{"formula": "Ta4FeCu3", "sg": "P4/mmm", "xc": "HSE", "N(E) within ~0.2 eV of E_F [states/eV per atom]": 0.778}
{"formula": "Ta-Ni compound TaNi7", "sg": "#12", "xc": "r²SCAN", "net spin moment [Bohr magnetons per atom]": 0.3}
{"formula": "ScHfAs", "sg": "P4/nmm", "xc": "PET-OMAD-S (machine-learned potential)", "ΔE_f [eV per atom]": -0.9}
{"formula": "cobalt arsenide sulfide", "sg": "#31", "xc": "vdW-DF-C09", "N(E) within ~0.2 eV of E_F [states/eV per atom]": 0.097}
{"formula": "U2Cu4P5", "sg": "I4/mmm", "xc": "r²SCAN", "remark": "doubtful", "ΔE_f [eV per atom]": -0.6}
{"formula": "Ta2AlLuN4O2", "sg": "#42", "xc": "MACE-MPA-0+D3(BJ) (machine-learned potential)", "ΔE_f [eV per atom]": -1.6}
{"formula": "KRuO3", "sg": "R-3", "xc": "SCAN", "remark": "doubtful: it includes the strain energy of another functional's geometry", "ΔE_f [eV per atom]": -1.4}
{"formula": "Rh3Mg2In", "sg": "P4/mmm", "case": "on the lattice of Rh3Zn2In", "xc": "r²SCAN", "average nearest-neighbor distance [Å]": 2.640, "Mg-site bond length averaged over the 14 nearest neighbours [Å]": 2.812}
{"formula": "C4H6Cl10Si4", "sg": "#2", "case": "under 8 GPa pressure", "xc": "HSE06+D3(BJ)", "average electron effective mass [m₀]": 0.91}
{"formula": "SnCl2O3S2", "sg": "#152", "xc": "r²SCAN+D3(BJ)", "volume [Å³ per atom]": 20}
{"formula": "MgBe2S3 (magnesium beryllium sulfide)", "sg": "#9", "xc": "MS-PBEl", "median optical transition energy [eV]": 7.772}
{"formula": "Ga3Al2As2Sb3", "sg": "I-4m2", "xc": "GGA-PBEsol", "volume [Å³ per atom]": 26}
{"formula": "Cs2MgGe", "sg": "Cmcm", "xc": "GGA-PBEsol", "volume [Å³ per atom]": 41}
{"formula": "Ni-Pt-Bi compound NiPtBi3", "sg": "#11", "xc": "r²SCAN+rVV10", "N(E) within ~0.2 eV of E_F [states/eV per atom]": 0.474}
{"formula": "BeSe2 (beryllium selenide)", "sg": "#12", "case": "under 2 GPa pressure", "xc": "GGA-PBEsol", "ρ_calc [g/cm^3]": 5.125, "average nearest-neighbor distance [Å]": 2.377, "shortest interatomic distance involving Be [Å]": 2.377}
{"formula": "Ag2PbMo2O8 (silver lead molybdenum oxide)", "sg": "#166", "xc": "MACE-MPA-0 (machine-learned potential)", "lowest zone-center optical phonon frequency (negative if imaginary) [cm⁻¹]": 22.08}